Simulation summary

We ran PBE0 on BaV6O11 (P63/mmc) and found that its computed least direct gap is 2.51 eV.